Simulation summary

With HSE, we obtain for Sb substituting for N (next to 1 P) in Zn2PN3 (Cmc21) (1 in 18) a substitution energy of 5.82 eV.
Calculations on Sb replacing Ti in NiAs-type TiSe (P6_3/mmc) (site fraction 1/18) with vdW-DF-cx (remark: doubtful: it includes the strain energy of another functional's geometry) yield a substitution energy of 3.90 eV.
Calculations on Br replacing Se (next to 1 Ga and 3 Zn) in AgZn2GaSe4 (Pm) (site fraction 1/16) with mBEEF (remark: doubtful: it includes the strain energy of another functional's geometry) yield a substitution energy of 0.88 eV.
Calculations on Ag substituting for Mn in rock-salt MnN (Fm-3m) (1 in 16) with GGA-PBEsol (remark: not the ground state) yield a substitution energy of 4.44 eV.
With r²SCAN, we obtain for vanadium replacing Ta in GdTaO4 (P2/c) (site fraction 1/4) (remark: doubtful: it includes the strain energy of another functional's geometry) a substitution energy of 2.29 eV.
With AM05, we obtain for S replacing O in Sn2OF5 (C2/m) (site fraction 1/4) (remark: doubtful: it includes the strain energy of another functional's geometry) a substitution energy of 2.57 eV.
Calculations on Zn replacing Ga in TiPt2Ga (Pmmn) (site fraction 1/8) with SevenNet-l3i5 (machine-learned potential) yield a substitution energy of 0.12 eV.
Calculations on Ru substituting for Ir in MgIrCuAl (F-43m) (1 in 8) with HSE (remark: doubtful: it includes the strain energy of another functional's geometry) yield a substitution energy of 0.75 eV.